Calculated properties

| crystal | space group | case | method | computed energy band gap [eV] |
|---|---|---|---|---|
| SiBr2Cl | C2/m | at 1.5 GPa | GW (G0W0 from HSE06) | 6.94 |
| Pt3Nb | P63/mmc | - | DFT-HSE06 | 0.00 |